Computed values

[r2SCAN with HSE06 band edges] Cu2ZnIn2S5 (space group Cm), In vacancy, site 2a at 0.8 0 0.82 (remark: further charges may be stable): (2-/3-) triple acceptor level above the valence band = 0.80 eV, (2-/3-) triple acceptor level below the conduction band = 0.36 eV
[HSE06 hybrid DFT] InGaZnO4 (space group P2/m), N-Si pair (N_O–Si_Ga), ordered alloy: (3+/2+) triple donor level above the valence band = 0.63 eV, (3+/2+) triple donor level below the conduction band = 2.35 eV, (2+/+) double donor level above the valence band = 0.70 eV, (2+/+) double donor level below the conduction band = 2.28 eV, (+/0) donor level above the valence band = 1.50 eV, (+/0) donor level below the conduction band = 1.49 eV